DFT results

Within DFT-r2SCAN, the 13 O atoms (those within 4 Å of the defect) at an O vacancy holding one H (charge +1; as H on metal; the missing O was bonded to 3 Ga; nearest metals Ga at 1.8 Å, Ga at 2.2 Å, Ga at 2.4 Å, Ga at 3.3 Å and Ga at 3.5 Å) in amorphous oxide of Ga and Zn in the atomic ratio 5:1 (remark: not checked against measurements; a learned potential made the glass; without the cell's charged background, about 0.2 eV higher per unit of positive charge) is found to have a mean initial-state O 1s core-level shift (CLS) in binding energy vs. the same atoms without the defect of 0.18 eV.
Within DFT-PBEsol, the band of the bend of OH bonded to Hf and Si (the lower in wavenumber of 2 such; one mode per cell) at the reacting site before the step Hf-O-H* + ZrCl4 → Hf-O-ZrCl3* + HCl (earlier: HfCl4 binds at O-H and loses Cl as HCl, then H2O replaces the grafted group's Cl with OH, releasing HCl (three times)) on hydroxylated (101) face of α-cristobalite SiO2 with 4.9 OH nm⁻² present as single silanols (in-plane cell area of 1.6 nm²) (remark: such values missed their lab check in r2SCAN+rVV10; less sure, as it couples to atoms that were held) is found to have a band position (harmonic approximation) of 546 cm⁻¹.